Relaxed structures from a DFT study of interstitial Ag at the Zn core of the 30° Shockley partial in ZnS (F-43m)

They can include metastable forms and reference structures, such as a clean host or a free molecule. Learned potentials proposed many of the starting structures, and made any amorphous part.

The defect in the dipole's cell (AgS288Zn288, charge -1), relaxed in r2SCAN:
577
Lattice="20.4859 -18.6917 0.9476 19.2474 18.6917 -1.1336 0 0 15.2456" pbc="T T T"
Zn 12.672 9.672 -0.458
Zn 25.904 9.768 -0.524
S 12.697 12.027 -0.452
S 25.897 12.078 -0.485
S 21.555 5.833 -0.368
Zn 17.11 6.577 -0.365
Zn 23.737 6.636 -0.422
S 17.103 8.919 -0.396
S 23.714 8.958 -0.441
Zn 19.303 9.709 -0.392
S 19.318 12.044 -0.369
Zn 14.913 12.801 -0.378
Zn 21.521 12.846 -0.399
Zn 21.617 3.504 -0.282
S 21.556 15.176 -0.331
Zn 17.18 15.939 -0.29
Zn 19.603 0.384 -0.1
Zn 12.994 0.326 -0.025
Zn 17.556 -2.731 0.088
Zn 24.181 -2.744 0.112
S 15.389 -3.522 0.166
S 28.768 -3.451 0.223
Zn 28.746 -5.848 0.31
S 13.264 -6.658 0.359
Zn 11.037 -2.733 0.391
Zn 8.858 -5.838 0.558
S 8.842 -3.541 0.642
S 35.445 -3.547 0.646
Zn 31.079 -2.776 0.57
Zn 4.52 -2.704 0.748
S 31.248 -0.426 0.83
S 37.778 -0.412 0.77
Zn 35.603 0.378 0.828
S 4.589 -0.371 0.854
Zn 2.428 0.413 0.922
Zn 9.141 0.307 0.964
S 35.74 2.709 1
Zn 4.838 3.517 1.098
Zn 31.401 3.554 1.141
S 9.329 2.675 1.221
S 31.439 5.872 1.192
S 29.201 2.878 1.298
Zn 7.125 6.592 1.254
S 11.563 5.759 1.414
Zn 27.028 6.683 1.357
S 27.011 8.992 1.368
Zn 24.814 12.872 1.432
Zn 11.576 3.371 1.462
S 18.244 5.82 1.546
S 24.856 5.849 1.473
Zn 13.769 6.54 1.493
Zn 20.435 6.606 1.537
S 13.781 8.897 1.454
S 20.415 8.938 1.511
Zn 15.986 9.681 1.507
Zn 22.61 9.738 1.47
S 16.011 12.027 1.526
S 22.612 12.064 1.498
Zn 18.219 12.818 1.539
S 16.121 2.704 1.603
S 22.743 2.717 1.626
Zn 18.305 3.483 1.628
Zn 24.912 3.526 1.566
S 18.266 15.156 1.608
Zn 20.478 15.963 1.583
S 27.065 -0.452 1.669
S 20.719 -0.402 1.821
Zn 16.313 0.371 1.814
Zn 22.887 0.391 1.807
S 14.168 -0.415 1.885
S 23.089 -15.942 2.033
S 18.682 -3.511 2.001
S 25.321 -3.526 2.031
Zn 20.863 -2.732 1.981
Zn 18.696 -15.179 2.071
S 18.761 -12.847 2.135
S 25.378 -12.827 2.12
Zn 20.967 -12.06 2.106
S 20.983 -9.724 2.122
Zn 23.189 -8.955 2.127
S 16.554 -6.624 2.149
S 23.174 -6.616 2.088
Zn 25.378 -5.864 2.13
Zn 18.74 -5.839 2.09
Zn 27.521 -2.751 2.086
Zn 14.261 -2.733 2.069
Zn 14.393 -12.058 2.223
S 27.625 -9.737 2.192
Zn 16.579 -8.946 2.171
S 29.854 -6.614 2.236
S 14.389 -9.744 2.255
Zn 29.84 -8.983 2.285
Zn 12.159 -5.873 2.273
S 12.126 -3.586 2.26
Zn 29.089 0.745 2.272
Zn 9.971 -8.939 2.399
S 9.955 -6.634 2.446
Zn 32.084 -5.897 2.403
S 32.133 -3.55 2.49
S 5.582 -3.503 2.639
Zn 34.357 -2.754 2.559
Zn 7.798 -2.693 2.568
S 34.471 -0.414 2.709
Zn 38.884 0.393 2.682
S 1.324 -0.39 2.818
S 7.839 -0.387 2.75
Zn 5.71 0.409 2.764
Zn 32.279 0.392 2.878
Zn 34.658 3.503 2.915
S 5.934 2.749 3.004
S 32.455 2.721 3.031
Zn 8.205 3.436 3.112
Zn 30.348 6.667 3.114
S 8.223 5.808 3.167
Zn 28.198 3.637 3.293
S 28.138 5.941 3.254
Zn 10.449 6.543 3.302
S 10.458 8.914 3.254
Zn 25.906 9.766 3.284
S 25.897 12.077 3.325
S 12.766 2.666 3.409
S 14.912 5.799 3.409
S 21.558 5.833 3.441
Zn 17.11 6.578 3.444
Zn 23.743 6.633 3.38
S 17.103 8.92 3.414
S 23.716 8.956 3.367
Zn 12.674 9.667 3.355
Zn 19.303 9.71 3.417
S 12.701 12.019 3.363
S 19.317 12.045 3.44
Zn 14.913 12.802 3.432
Zn 21.521 12.847 3.41
S 19.445 2.715 3.545
S 26.046 2.733 3.453
Zn 14.955 3.45 3.487
Zn 21.623 3.503 3.523
S 21.556 15.177 3.478
Zn 17.182 15.94 3.521
S 10.934 -0.542 3.698
S 17.443 -0.402 3.735
S 24.019 -0.395 3.721
Zn 19.605 0.386 3.714
Zn 26.202 0.404 3.716
Zn 12.994 0.326 3.786
Zn 21.997 -15.167 3.941
S 22 -3.503 3.897
Zn 17.559 -2.728 3.901
Zn 24.194 -2.726 3.919
S 19.784 -15.963 3.966
S 22.065 -12.828 4.007
Zn 17.672 -12.062 4.048
Zn 24.282 -12.055 4.025
S 24.308 -9.709 4.036
Zn 19.879 -8.946 4.029
S 19.861 -6.613 3.997
S 26.533 -6.592 4.043
Zn 22.057 -5.838 3.988
S 15.391 -3.519 3.978
S 28.762 -3.419 4.016
S 15.475 -12.861 4.116
S 17.682 -9.732 4.071
Zn 26.525 -8.95 4.09
Zn 15.44 -5.836 4.058
Zn 28.741 -5.794 4.117
Zn 13.287 -8.96 4.17
S 13.267 -6.655 4.171
Zn 11.037 -2.733 4.202
S 11.082 -9.714 4.289
Zn 8.858 -5.838 4.368
Zn 31.024 -2.747 4.394
S 8.842 -3.541 4.453
S 35.45 -3.547 4.456
Zn 4.519 -2.704 4.557
S 37.782 -0.412 4.578
Zn 35.602 0.372 4.623
Zn 29.302 0.604 4.56
S 4.588 -0.371 4.663
Zn 2.428 0.414 4.73
S 31.353 -0.467 4.824
Zn 9.141 0.307 4.775
S 35.746 2.707 4.804
Zn 4.838 3.519 4.908
S 9.328 2.675 5.032
Zn 31.436 3.586 4.962
S 31.454 5.896 5.007
Zn 7.125 6.594 5.065
S 29.264 2.875 5.212
S 11.563 5.759 5.224
Zn 27.027 6.693 5.165
S 27.011 9.001 5.182
Zn 24.814 12.873 5.241
Zn 11.575 3.371 5.272
Zn 24.918 3.53 5.335
S 24.857 5.855 5.282
Zn 13.769 6.538 5.304
Zn 20.435 6.608 5.342
S 13.782 8.895 5.267
S 20.414 8.94 5.32
Zn 15.987 9.68 5.317
Zn 22.61 9.74 5.276
S 16.013 12.025 5.335
S 22.612 12.065 5.307
Zn 18.221 12.818 5.35
S 16.121 2.706 5.413
S 22.748 2.723 5.434
Zn 18.304 3.486 5.435
S 18.243 5.822 5.355
S 18.269 15.155 5.418
Zn 20.48 15.964 5.393
S 20.73 -0.396 5.632
S 27.392 -0.35 5.625
Zn 16.313 0.372 5.624
Zn 22.897 0.396 5.602
S 14.168 -0.413 5.696
S 23.088 -15.941 5.842
S 18.689 -3.505 5.814
S 25.367 -3.48 5.835
Zn 20.871 -2.726 5.79
Zn 18.7 -15.177 5.877
S 18.766 -12.844 5.945
S 25.378 -12.826 5.931
Zn 20.971 -12.053 5.916
S 20.991 -9.715 5.933
Zn 23.197 -8.939 5.936
S 23.192 -6.596 5.898
Zn 18.745 -5.833 5.9
Zn 25.398 -5.826 5.932
Zn 14.261 -2.731 5.88
Zn 27.568 -2.67 5.871
Zn 14.408 -12.046 6.032
S 27.626 -9.736 6.004
Zn 16.586 -8.939 5.981
S 16.559 -6.618 5.961
S 29.853 -6.61 6.036
S 14.396 -9.734 6.067
Zn 29.84 -8.978 6.091
Zn 12.16 -5.871 6.084
S 12.127 -3.583 6.071
Zn 9.973 -8.935 6.207
Zn 32.085 -5.903 6.216
S 9.956 -6.631 6.257
S 32.137 -3.561 6.297
S 5.582 -3.502 6.449
Zn 34.362 -2.77 6.372
Zn 7.798 -2.693 6.378
Zn 38.888 0.394 6.49
S 1.328 -0.389 6.628
S 7.838 -0.386 6.56
S 34.569 -0.434 6.563
Zn 5.71 0.41 6.573
Zn 32.432 0.417 6.659
Zn 34.706 3.52 6.727
S 32.51 2.736 6.845
S 5.934 2.75 6.814
Zn 8.205 3.437 6.923
Zn 30.346 6.676 6.917
S 8.223 5.809 6.978
Zn 28.141 3.649 7.058
S 28.134 5.947 7.07
Zn 10.45 6.544 7.113
S 10.459 8.915 7.062
Zn 25.903 9.773 7.093
S 25.896 12.083 7.137
S 12.764 2.667 7.22
S 14.912 5.799 7.22
Zn 23.736 6.641 7.181
S 17.103 8.92 7.225
S 23.713 8.963 7.177
Zn 12.675 9.665 7.168
Zn 19.303 9.71 7.226
S 12.705 12.016 7.177
Zn 14.918 12.792 7.245
Zn 21.522 12.848 7.22
S 26.015 2.757 7.266
Zn 14.953 3.45 7.296
Zn 21.618 3.509 7.322
S 21.554 5.838 7.25
Zn 17.109 6.579 7.253
S 19.319 12.045 7.251
S 21.558 15.178 7.289
Zn 17.191 15.934 7.335
Zn 26.177 0.437 7.427
S 19.442 2.718 7.353
S 10.932 -0.541 7.508
S 17.445 -0.399 7.545
S 24.03 -0.39 7.526
Zn 19.607 0.39 7.519
Zn 12.991 0.327 7.595
S 22.014 -3.495 7.707
Zn 17.561 -2.726 7.711
Zn 24.21 -2.724 7.714
S 19.786 -15.961 7.776
Zn 22 -15.165 7.751
S 22.067 -12.825 7.818
Zn 24.284 -12.052 7.835
S 24.309 -9.704 7.846
Zn 19.886 -8.938 7.839
S 19.869 -6.606 7.808
Zn 22.065 -5.831 7.796
S 15.393 -3.517 7.79
S 28.762 -3.434 7.824
S 15.489 -12.848 7.928
Zn 17.686 -12.052 7.859
S 17.69 -9.724 7.882
Zn 26.525 -8.946 7.899
S 26.533 -6.586 7.851
Zn 15.442 -5.833 7.868
Zn 28.746 -5.811 7.92
Zn 13.289 -8.957 7.979
S 13.268 -6.652 7.982
Zn 11.036 -2.731 8.012
S 11.081 -9.708 8.101
Zn 8.858 -5.836 8.179
Zn 31.004 -2.776 8.174
S 35.46 -3.557 8.271
S 8.841 -3.539 8.264
Zn 4.521 -2.703 8.368
S 37.818 -0.418 8.403
S 4.591 -0.37 8.474
S 31.213 -0.413 8.501
Zn 2.431 0.415 8.541
Zn 35.658 0.385 8.462
Zn 9.139 0.308 8.585
S 35.767 2.715 8.626
Zn 4.839 3.52 8.719
Zn 31.479 3.599 8.747
S 9.328 2.676 8.843
S 31.448 5.898 8.813
Zn 29.273 0.639 8.871
Zn 7.126 6.596 8.875
S 29.262 2.88 8.966
S 11.564 5.759 9.036
Zn 27.016 6.708 8.971
S 27.008 9.011 8.993
Zn 11.575 3.371 9.084
Zn 24.881 3.561 9.136
S 24.846 5.876 9.092
Zn 13.77 6.537 9.117
S 13.783 8.894 9.08
S 20.413 8.943 9.131
Zn 15.989 9.676 9.13
Zn 22.608 9.743 9.087
S 16.017 12.021 9.15
S 22.612 12.068 9.119
Zn 24.813 12.876 9.053
S 16.116 2.706 9.223
S 22.73 2.728 9.242
Zn 18.298 3.488 9.242
S 18.24 5.824 9.166
Zn 20.43 6.612 9.151
Zn 18.225 12.814 9.163
S 18.275 15.151 9.232
Zn 20.485 15.961 9.207
S 20.731 -0.395 9.438
S 27.34 -0.38 9.401
Zn 16.305 0.373 9.43
Zn 22.893 0.403 9.401
S 14.162 -0.413 9.504
S 18.692 -3.504 9.623
S 25.366 -3.48 9.649
Zn 20.874 -2.725 9.597
S 23.089 -15.94 9.653
Zn 18.72 -15.17 9.694
S 25.379 -12.824 9.741
Zn 20.977 -12.049 9.728
S 20.994 -9.712 9.745
Zn 23.199 -8.937 9.748
S 23.193 -6.594 9.71
Zn 18.747 -5.832 9.71
Zn 25.399 -5.833 9.743
Zn 14.26 -2.731 9.69
Zn 27.578 -2.741 9.686
S 18.772 -12.838 9.759
Zn 14.41 -12.044 9.84
S 27.627 -9.733 9.813
Zn 16.587 -8.938 9.792
S 16.56 -6.617 9.771
S 29.857 -6.611 9.846
S 14.395 -9.733 9.877
Zn 29.843 -8.981 9.901
Zn 12.16 -5.869 9.894
S 12.125 -3.582 9.882
Zn 9.972 -8.931 10.018
Zn 32.085 -5.889 10.017
S 9.955 -6.628 10.069
S 32.129 -3.532 10.087
Zn 34.367 -2.773 10.173
Zn 7.798 -2.692 10.191
S 5.582 -3.499 10.261
S 34.515 -0.427 10.341
Zn 38.91 0.397 10.313
S 1.342 -0.392 10.444
S 7.838 -0.385 10.373
Zn 5.71 0.41 10.386
Zn 32.38 0.423 10.395
Zn 34.703 3.521 10.537
S 32.493 2.736 10.643
S 5.934 2.75 10.626
Zn 8.205 3.437 10.734
Zn 30.35 6.679 10.733
S 8.224 5.809 10.789
Zn 28.122 3.661 10.857
S 28.135 5.946 10.865
Zn 10.45 6.543 10.924
S 10.459 8.916 10.874
Zn 25.899 9.778 10.907
S 25.895 12.086 10.949
S 12.765 2.667 11.032
S 14.913 5.799 11.034
Zn 23.726 6.65 10.997
S 17.104 8.919 11.04
S 23.71 8.969 10.99
Zn 12.674 9.669 10.976
Zn 19.305 9.708 11.042
S 12.701 12.025 10.979
Zn 21.523 12.846 11.035
S 25.997 2.788 11.061
Zn 14.954 3.449 11.111
Zn 21.599 3.517 11.131
S 21.546 5.842 11.06
Zn 17.111 6.577 11.069
S 19.319 12.044 11.066
Zn 14.918 12.794 11.053
S 21.558 15.176 11.104
Zn 17.191 15.936 11.142
Zn 26.125 0.498 11.183
S 19.429 2.718 11.161
S 10.933 -0.541 11.322
S 17.429 -0.403 11.349
S 24.024 -0.392 11.331
Zn 19.586 0.39 11.316
Zn 12.993 0.327 11.409
S 22.011 -3.495 11.518
Zn 17.556 -2.729 11.519
Zn 24.205 -2.733 11.53
S 19.794 -15.959 11.595
Zn 22.007 -15.164 11.566
S 22.069 -12.825 11.631
Zn 24.286 -12.053 11.647
S 19.867 -6.607 11.619
Zn 22.063 -5.834 11.608
S 15.389 -3.519 11.599
S 28.765 -3.45 11.639
S 15.482 -12.848 11.739
Zn 17.682 -12.054 11.67
S 17.687 -9.726 11.693
S 24.308 -9.706 11.658
Zn 26.525 -8.951 11.71
Zn 19.884 -8.94 11.651
S 26.531 -6.59 11.664
Zn 15.44 -5.835 11.679
Zn 28.748 -5.834 11.734
Zn 13.288 -8.957 11.791
S 13.266 -6.654 11.793
Zn 11.037 -2.732 11.825
S 11.08 -9.709 11.911
Zn 8.858 -5.835 11.992
Zn 31.007 -2.773 11.982
S 35.457 -3.553 12.074
S 8.841 -3.539 12.076
Zn 4.521 -2.703 12.182
S 37.798 -0.415 12.201
Zn 35.632 0.385 12.25
S 4.593 -0.371 12.289
S 31.203 -0.405 12.263
Zn 9.139 0.308 12.397
Zn 2.434 0.414 12.36
S 35.754 2.713 12.434
Zn 4.84 3.518 12.532
Zn 31.47 3.593 12.567
S 31.442 5.892 12.626
Zn 29.266 0.666 12.659
S 9.328 2.676 12.655
S 29.239 2.896 12.749
Zn 7.126 6.592 12.687
S 11.564 5.76 12.848
Zn 27.015 6.702 12.782
S 27.007 9.005 12.8
Zn 11.576 3.371 12.896
S 24.841 5.875 12.899
Zn 13.769 6.54 12.928
S 13.781 8.898 12.89
S 20.414 8.939 12.947
Zn 15.987 9.68 12.942
Zn 22.609 9.74 12.906
S 22.612 12.065 12.934
Zn 24.813 12.874 12.868
S 16.119 2.704 13.037
S 22.712 2.728 13.043
Zn 24.86 3.563 12.966
S 18.242 5.82 12.981
Zn 20.433 6.608 12.972
S 16.012 12.026 12.962
Zn 18.221 12.817 12.975
S 18.268 15.155 13.045
Zn 20.48 15.962 13.019
Zn 18.302 3.484 13.062
S 20.69 -0.404 13.232
S 27.303 -0.399 13.184
Zn 16.311 0.371 13.247
Zn 22.837 0.406 13.19
S 14.166 -0.415 13.318
S 18.681 -3.511 13.433
Zn 20.862 -2.733 13.41
S 23.091 -15.941 13.469
Zn 18.71 -15.174 13.506
Zn 20.972 -12.054 13.54
S 23.185 -6.602 13.522
Zn 18.74 -5.838 13.522
S 25.346 -3.494 13.467
Zn 27.558 -2.811 13.499
Zn 14.26 -2.732 13.502
S 18.766 -12.842 13.57
S 25.379 -12.826 13.553
S 20.989 -9.717 13.556
S 27.626 -9.736 13.625
Zn 16.582 -8.943 13.604
Zn 23.195 -8.946 13.56
S 16.554 -6.622 13.582
Zn 25.391 -5.85 13.56
Zn 14.404 -12.048 13.656
S 14.39 -9.737 13.689
Zn 29.843 -8.987 13.715
S 29.856 -6.615 13.662
Zn 12.159 -5.872 13.707
S 12.125 -3.585 13.694
Zn 9.971 -8.935 13.833
Zn 32.086 -5.895 13.827
S 9.954 -6.632 13.88
S 32.131 -3.539 13.885
Zn 34.369 -2.772 13.981
Zn 7.798 -2.692 14.003
S 5.583 -3.501 14.075
S 34.525 -0.43 14.133
Zn 38.886 0.393 14.122
S 7.84 -0.386 14.186
Zn 5.712 0.41 14.2
Zn 32.386 0.404 14.222
S 1.326 -0.39 14.254
S 5.935 2.75 14.439
Zn 34.678 3.512 14.35
S 32.474 2.724 14.455
Zn 8.206 3.437 14.547
S 8.223 5.809 14.601
Zn 30.339 6.663 14.555
Zn 28.106 3.637 14.694
S 28.124 5.934 14.667
Zn 10.45 6.544 14.737
S 10.458 8.916 14.689
S 12.766 2.666 14.844
S 14.913 5.799 14.844
S 25.971 2.759 14.855
Zn 14.955 3.449 14.923
Zn 26.002 0.463 15.04
S 19.441 2.713 14.98
S 10.935 -0.542 15.134
S 23.906 -0.419 15.104
Ag 28.999 -0.441 15.109
S 17.44 -0.404 15.168
S 21.988 -3.513 15.328
S 19.784 -15.963 15.406
Zn 21.999 -15.168 15.377
S 22.065 -12.829 15.442
S 19.856 -6.618 15.43
Zn 22.051 -5.847 15.422
Zn 17.674 -12.06 15.482
Zn 24.282 -12.058 15.458
S 17.68 -9.732 15.505
S 24.305 -9.711 15.469
Zn 26.523 -8.958 15.523
Zn 19.877 -8.949 15.463
S 26.528 -6.598 15.478
Zn 15.438 -5.838 15.492
S 15.475 -12.856 15.55
Zn 13.283 -8.964 15.606
S 11.077 -9.72 15.723
